Simulation summary

amorphous phase of In-Ga-Zn-O with 2:1:3 cation stoichiometry, In atom (with a share of the trapped electrons; neighbours O at 2.08, 2.22, 2.26, 2.45 and 2.46 Å; nearest metal Zn at 2.58 Å; 4.91 Å from the defect) at interstitial H (charge -1; as a hydroxyl; nearest metals Zn at 2.4 Å, Ga at 2.4 Å, Zn at 2.4 Å, Zn at 2.7 Å and Ga at 3.1 Å) by r²SCAN ΔSCF (remark: not checked against measurements; a learned potential made the glass; it may ionize in a larger cell; metals trap two of the electrons, and in HSE06 such forms are almost never as stable as charge +1; without the cell's charged background, about 0.2 eV higher per unit of positive charge) → In 3d core-level binding energy shift relative to the In average in the defect-free film -1.04 eV